Simulation summary

ordered MoS1.5Se0.5 (Pmn21), -3% biaxial strain in the (010) plane by PET-MAD-S 1.6+D3(BJ) (machine-learned potential) → mean atomic volume 17.7 Å³ per atom
Cu2 In1 O4 Sc1 (P2/m), +0.5% biaxial strain in the (001) plane by PBE → me* 0.66 m_e
Ni1 Sc1 (Pm-3m), -1.5% biaxial strain in the (001) plane by r²SCAN (remark: without LO-TO splitting) → highest optical phonon frequency at Γ 208 cm-1
S5 Se1 Zr3, 2D sheet by r²SCAN → VBM depth below vacuum 6.53 eV